Simulation summary

Sc on the Y site in Y2IrAl3 [P63/mmc] (1 out of 12) was studied in HSE06 hybrid DFT, where its density of states within about 0.4 eV of the Fermi level equals 0.291 states/eV per atom. A neutral vacancy on the K sublattice in Rb2KNbO4 [I-42m] (vs. pure elements, 40 atoms/cell) was studied in MACE-MPA-0+D3(BJ) (machine-learned potential), where its defect formation energy equals 2.60 eV. Within GGA-PBEsol, a neutral Y-on-Ga antisite in YCu2Ga2 [I4/mmm] (25-atom cell) is found to have a density of states within about 0.4 eV of the Fermi level of 0.501 states/eV per atom. Cd4HgSeTe4 [Imm2] was studied in GGA-PBEsol (remark: doubtful: the gap is so narrow that the bands may be inverted), where its hole mass (harmonic mean over directions) equals 0.093 m_e. Within mTASK, Au on the In site (site 1 of 2) in monoclinic InVO4 [C2/m] (1 out of 4) is found to have a calculated gap between filled and empty levels of 1.068 eV. Within optPBE-vdW, HfZrIrGa3 [R3m] is found to have a calculated band gap of 0.00 eV. Ge on the Si site in HfSn2SiO8 [I-4m2] (1 out of 4) was studied in GGA-PBEsol, where its substitution energy equals 3.30 eV. Within rVV10, a 2D sheet of HfZr2S3Te3 [P1] (2-layer) is found to have a cleavage energy of 0.40 J/m2.